First-principles data

Calculations on NiCrF6 (R-3) with r2SCAN+U shifted to the HSE06 gap yield a computed absorption threshold measured from the band-gap energy of 0.11 eV, a photon energy at which the direct absorption coefficient reaches 10 μm⁻¹ of 3.08 eV, a direct optical absorption coefficient α at λ = 589 nm of 0.00 per μm and an ideal solar cell efficiency for a 0.5 μm thick absorber with direct absorption only of 8.6 %. Calculations on antimony-121 Mössbauer spectra of Ta<sub>5</sub>Sb (#65) with r2SCAN meta-GGA yield a chemical isomer shift of antimony with respect to InSb of 3.08 mm/s, a Sb Mössbauer quadrupole coupling constant e²qQ of 2.24 mm/s, an EFG V<sub>zz</sub> (Sb) of -5.11 ×10²¹ V/m² and an EFG asymmetry (Sb) of 0.29.